Calculated properties

triclinic MgBiSbF12 (P1, #1), +3% biaxial strain in the (001) plane, other dimensions held by rMS-RPBEl => theoretical E_gap 3.32 eV
hexagonal TiLi2 (P6/mmm, #191), on the lattice of TiAg2 by DFT (PBEsol) => density of states within about 0.2 eV of the Fermi energy 0.954 states/eV per atom, avg. Fermi velocity v_F 2.813 10⁵ m/s, ħω_p (directional average) 3.747 eV, Drude ħω_p (ab-plane component) 3.276 eV, Drude ħω_p (c-axis component) 4.545 eV, (ρλ)_avg over directions 10.94 10⁻¹⁶ Ω m²